Computed values

Na2Li2PbSb2 (R-3m), (10-11) surface, 8.4 Å film / HSE06 / surface energy 0.49 J/m2
PdAg2 (I4/mmm), (001) surface, 11.8 Å film / r2SCAN / work function 4.29 eV
double perovskite OsCoSr2O6 (I4/m), (100)-oriented surface, thickness t = 5.5 Å / PBEsol (remark: doubtful) / surface energy 1.04 J/m2
ordered HfS1.5Se0.5, neutral Se vacancy (VSe) (site 2 of 2) in a sheet, 36-site supercell / TASK / work function 4.41 eV
In5PtCa (P4/mmm), Ag-on-In substitution (AgIn) (11-fold site), site fraction 1/20 / r2SCAN / substitution energy 0.34 eV
GaAl2N2P (P3m1), (11-20) surface, 5.0 Å film / r2SCAN / ionization potential 5.28 eV
Ga3Co2V (P4/mmm), neutral Co-on-vanadium antisite defect (Co(V)), 24-site supercell / r2SCAN (remark: doubtful: the result may have an error that comes from the set-up or the analysis) / mean outward shift of the defect site's first shell of neighbours -0.011 Å
Sn4In2NiSc2 (Cmmm), (100)-oriented surface, thickness t = 8.5 Å / LDA / density of states within about 0.2 eV of the Fermi level 0.687 states/eV per atom
In3PtSc4 (P4/mmm), (110)-oriented surface, thickness t = 6.8 Å / HSE06 (remark: doubtful) / density of states within about 0.2 eV of the Fermi level 0.569 states/eV per atom
Sr2Pd4P3Sb (P-4m2), neutral Sb interstitial, 30-atom cell, from the pure elements / vdW-DF2 (remark: doubtful: it includes the strain energy of another functional's geometry) / formation energy 3.44 eV
Cs2Pd3S4 (Fmmm), (110) surface, 8.1 Å film / HISS (remark: doubtful: the run may have ended in a false, metastable or unconverged electronic or spin state) / work function 4.62 eV
SnThRb2S4 (P2/m), Cs-on-Rb substitution (CsRb) (site 2 of 2), site fraction 1/8 / HSE06 / substitution energy 0.05 eV
Rh2SrO6 (P-31m), (11-20)-oriented surface, thickness t = 10.4 Å / HSE06 (remark: doubtful: the cells may be in different spin or electronic states, so their differences needn't come from the stated change) / ionization potential 6.37 eV
Co2NiB (I-4), (100) surface, 8.4 Å film / HISS / work function 4.41 eV
Hg4Cd3Te7 (Cm), Sb-on-Hg substitution (SbHg) (site 2 of 4), site fraction 1/8 / r2SCAN (remark: doubtful) / substitution energy 1.70 eV
Zn2Mg2BaGe2 (R-3m), Ga-on-Ge substitution (GaGe), site fraction 1/8 / SOGGA (remark: doubtful: it includes the strain energy of another functional's geometry) / substitution energy 0.14 eV